compound; space group; system; experiment; method; result
Sr2Se3; I4_1md, #109; P = 3 GPa; -; DFT-PBEsol; lowest optical phonon at the zone centre (negative if imaginary) 28.24 cm⁻¹
Sr4B2O6BrCl; P3m1; on the lattice of Ba4B2O6BrCl; -; r²SCAN+D3(BJ)-ATM; "lowest optical phonon at the zone centre (negative if imaginary) 40.57 cm⁻¹; mean electronic relative permittivity 2.711; long-wavelength refractive index (mean over directions) 1.647; birefringence (extraordinary less ordinary index) -0.063"
Si7Ge9; P3m1, #156; under uniaxial strain of +2.4% in the [0001] direction; -; Tersoff (force field); lowest optical phonon at the zone centre (negative if imaginary) 44.61 cm⁻¹
FeCd2Ag; P4/mmm; +3% biaxial strain in the (001) plane, other dimensions held; -; DFT-r2SCAN; lowest optical phonon at the zone centre (negative if imaginary) 63.09 cm⁻¹
Pt4Ti3; I4/mmm, #139; lattice parameters set to Ti3Cu4 values; -; DFT-r2SCAN; lowest optical phonon at the zone centre (negative if imaginary) 80.07 cm⁻¹
CuAlBr4; I-4; -; -; PBEsol0; lowest optical phonon at the zone centre (negative if imaginary) 43.88 cm⁻¹
Cd3AgLa2; P-6m2, #187; P = 1.5 GPa; -; DFT-HSE06; lowest optical phonon at the zone centre (negative if imaginary) 55.57 cm⁻¹
LiNbO3-type magnesium titanium trioxide; R3c, #161; -; MgTiO3 (R-3): thermal conductivity 6.7 W/(m K) (ceramic, 298 K, 1.7% porosity), thermal conductivity 7.53 W/(m K) (commercial dielectric ceramic grade); DFT-r2SCAN; "lowest optical phonon at the zone centre (negative if imaginary) 253.4 cm⁻¹; mean lattice thermal conductivity at 300 K 12.98 W/(m K); lattice thermal conductivity across the c axis at 300 K 13.06 W/(m K); lattice thermal conductivity along the c axis at 300 K 12.83 W/(m K); mean lattice thermal conductivity at 300 K with a single isotope of each element 13.14 W/(m K)"
InAuTe4; C2/m, #12; -; -; SevenNet-0 (machine-learned potential); lowest optical phonon at the zone centre (negative if imaginary) -42.77 cm⁻¹
beta-hafnium molybdate; -; -; -; DFT-PBEsol; lowest optical phonon at the zone centre (negative if imaginary) 63.83 cm⁻¹
Mo2N; P-31m; on the lattice of Ta2N; -; DFT-PBEsol; lowest optical phonon at the zone centre (negative if imaginary) 125.7 cm⁻¹
BSi2As; I-42d, #122; biaxial ε_∥ = -0.75%, (001) plane; -; DFT-r2SCAN; lowest optical phonon at the zone centre (negative if imaginary) 158.1 cm⁻¹
ScRbSe2; R-3m, #166; -; -; SevenNet-l3i5 (machine-learned potential); lowest optical phonon at the zone centre (negative if imaginary) 66.39 cm⁻¹
Y2CN2O2; P-3m1; +3% biaxial strain in the (0001) plane; -; DFT-PBEsol; "lowest optical phonon at the zone centre (negative if imaginary) 121.6 cm⁻¹; mean lattice thermal conductivity at 300 K 5.548 W/(m K); lattice thermal conductivity across the c axis at 300 K 6.237 W/(m K); lattice thermal conductivity along the c axis at 300 K 4.170 W/(m K); mean lattice thermal conductivity at 300 K with a single isotope of each element 5.549 W/(m K)"
NbRh2Al3; P4/mmm; +2% biaxial strain in the (001) plane, other dimensions held; -; DFT-HSE06; lowest optical phonon at the zone centre (negative if imaginary) 107.5 cm⁻¹
CdCu2Sr2O2Se2; I4/mmm, #139; lattice parameters set to Sr2Cu2ZnO2Se2 values; -; DFT-PBEsol; lowest optical phonon at the zone centre (negative if imaginary) -211.3 cm⁻¹